We ran r2SCAN on Sc2Ni3IrGe4 (P-4m2) and found that its partial DOS of Sc 3d states at EF per eV and Sc atom is 0.70, its partial DOS of Ni 3d states at EF per eV and Ni atom is 0.34, its partial DOS of Ir 5d states at EF per eV and Ir atom is 0.45, its partial DOS of Ge 4s states at EF per eV and Ge atom is 0.022 and its partial DOS of Ge 4p states at EF per eV and Ge atom is 0.23. When Ba8SrIn2 (No. 44) is calculated with r2SCAN, the partial DOS of Ba 5d states at EF per eV and Ba atom is 0.63, the partial DOS of Sr 4d states at EF per eV and Sr atom is 0.55, the partial DOS of In 5s states at EF per eV and In atom is 0.018 and the partial DOS of In 5p states at EF per eV and In atom is 0.58. We ran r2SCAN on CaMg5Pd6 (P2/m) and found that its partial DOS of Ca 3d states at EF per eV and Ca atom is 0.26 and its partial DOS of Pd 4d states at EF per eV and Pd atom is 0.16. When HfTa4Nb2 (No. 40) is calculated with r2SCAN, the partial DOS of Hf 5d states at EF per eV and Hf atom is 0.47, the partial DOS of Ta 5d states at EF per eV and Ta atom is 0.60 and the partial DOS of Nb 4d states at EF per eV and Nb atom is 0.44. We ran r2SCAN on Ti3VPd (No. 46) and found that its partial DOS of Ti 3d states at EF per eV and Ti atom is 0.86, its partial DOS of V 3d states at EF per eV and V atom is 0.86 and its partial DOS of Pd 4d states at EF per eV and Pd atom is 0.12. We ran r2SCAN on Ni3As (Cmcm) and found that its partial DOS of Ni 3d states at EF per eV and Ni atom is 0.75, its partial DOS of As 4s states at EF per eV and As atom is 0.054 and its partial DOS of As 4p states at EF per eV and As atom is 0.33. We ran r2SCAN on LaPtSi (No. 198) and found that its partial DOS of La 5d states at EF per eV and La atom is 0.64, its partial DOS of La 4f states at EF per eV and La atom is 0.071, its partial DOS of Pt 5d states at EF per eV and Pt atom is 0.20 and its partial DOS of Si 3p states at EF per eV and Si atom is 0.32. We ran r2SCAN on CaRh3Si7 (R-3c) and found that its partial DOS of Ca 3d states at EF per eV and Ca atom is 0.21, its partial DOS of Rh 4d states at EF per eV and Rh atom is 0.16 and its partial DOS of Si 3p states at EF per eV and Si atom is 0.20. We ran r2SCAN on CaAu2Al3 (C2/m) and found that its partial DOS of Ca 3d states at EF per eV and Ca atom is 0.42, its partial DOS of Au 5d states at EF per eV and Au atom is 0.081 and its partial DOS of Al 3p states at EF per eV and Al atom is 0.40. We ran r2SCAN on TiCoNi2 (No. 139) and found that its partial DOS of Ti 3d states at EF per eV and Ti atom is 0.38, its partial DOS of Co 3d states at EF per eV and Co atom is 0.35 and its partial DOS of Ni 3d states at EF per eV and Ni atom is 0.24. We ran r2SCAN+rVV10 on Ba2La3Te6 (No. 12) and found that its partial DOS of Ba 5d states at EF per eV and Ba atom is 0.43, its partial DOS of La 5d states at EF per eV and La atom is 0.72, its partial DOS of La 4f states at EF per eV and La atom is 0.078, its partial DOS of Te 5s states at EF per eV and Te atom is 0.001 and its partial DOS of Te 5p states at EF per eV and Te atom is 0.041. When SrNi4Zn8 (No. 139) is calculated with r2SCAN, the partial DOS of Sr 4d states at EF per eV and Sr atom is 0.73, the partial DOS of Ni 3d states at EF per eV and Ni atom is 0.55 and the partial DOS of Zn 3d states at EF per eV and Zn atom is 0.011. We ran r2SCAN on ordered Mg0.5Zn0.5Cu2Al (No. 123) and found that its partial DOS of Cu 3d states at EF per eV and Cu atom is 0.052, its partial DOS of Zn 3d states at EF per eV and Zn atom is 0.007 and its partial DOS of Al 3p states at EF per eV and Al atom is 0.33. We ran r2SCAN on La8FeCo2 (C2/m) and found that its partial DOS of La 5d states at EF per eV and La atom is 0.82, its partial DOS of La 4f states at EF per eV and La atom is 0.082, its partial DOS of Fe 3d states at EF per eV and Fe atom is 0.64 and its partial DOS of Co 3d states at EF per eV and Co atom is 0.46. We ran r2SCAN on La3Al4Ge4 (No. 12) and found that its partial DOS of La 5d states at EF per eV and La atom is 0.44, its partial DOS of La 4f states at EF per eV and La atom is 0.081, its partial DOS of Al 3p states at EF per eV and Al atom is 0.17, its partial DOS of Ge 4s states at EF per eV and Ge atom is 0.036 and its partial DOS of Ge 4p states at EF per eV and Ge atom is 0.16. We ran r2SCAN on Ag6Ga5 (No. 12) and found that its partial DOS of Ag 4d states at EF per eV and Ag atom is 0.056, its partial DOS of Ga 4s states at EF per eV and Ga atom is 0.12 and its partial DOS of Ga 4p states at EF per eV and Ga atom is 0.33.